Formula, Symmetry, Case, Functional, Calculated energy band gap [eV]
orthorhombic InAlPSb, Pmm2, +1.5% strain applied along the [100] axis, PBE+D3, 0.41